Within HSEsol, Cu4HgS3 [Amm2] is found to have a net magnetization of 0.00 Bohr magnetons per atom.
Within r2SCAN+U, Li2Co2(SO4)3 [Pbcn] is found to have a net magnetization of 0.00 Bohr magnetons per atom.
Within r2SCAN, Cr2InSi [P-1] is found to have a cell volume per atom of 16.1 Å3/atom.
Mg14AlCr3O6(CO3)14 [R3] was studied in r2SCAN, where its enthalpy of formation equals -2.23 eV/atom.
FeMoO4F [C2/c] was studied in HSE06, where its calculated Eg equals 3.84 eV.
FeGaAl [I4mm] (double counting: fixed, bands: r2scan, kelvin: 600) was studied in r2SCAN+DMFT at 600 K with a fixed double counting, where its relative DMFT spectral weight of the magnetic ions at the poorer gap edge (taken as 0 for no gap or a gap set by a wide band) equals 0.00 %.
Within r2SCAN+U, LuCu6O8 [Pm-3] is found to have an enthalpy of formation of -1.19 eV/atom.
BiFe2SbO8 [P2] was studied in r2SCAN+U, where its cell volume per atom equals 11.4 Å3/atom.